At the PBEsol level, the (111) facet of diamond-cubic germanium (9.8 Å layer with hydrogen surface passivation) shows a conduction band minimum below the vacuum level of 4.0 eV.